Q: What does ωB97M-V/SMD//B3LYP-D4 with no outer waters give for the [Fe(C3H2O4)(OH)(H2O)2]⁻ anion in water (trigonal bipyramidal, quintet, ligand bound by 2 carboxyl O; ligand, in any protonation state: malonate)?
A: The q_IAO(Fe) is 1.38 e, the q_IAO(malonate) is -1.76 e, the mean q_IAO per H₂O ligand is 0.07 e, the OH ligand charge (IAO) is -0.77 e, the IAO partial charge of the most positively charged hydrogen atom is 0.432 e and the N_α − N_β on Fe is 3.75.